Calculated properties

Calculations on a freestanding (100)-oriented ZrO2 thin film 6 cation layers thick, cut from the ferroelectric orthorhombic Pca2_1 phase (polar axis: c, surface substitution: O by NH, 2 per face, cell area: 26 Å²) with r2SCAN+rVV10 (remark: not checked against measurements) yield a mean bond length in cation layer 1 (counted from the surface, mean of both faces) of 2.081 Å, a mean bond length in cation layer 2 (counted from the surface, mean of both faces) of 2.145 Å and a mean bond length in cation layer 3 (counted from the surface, mean of both faces) of 2.142 Å.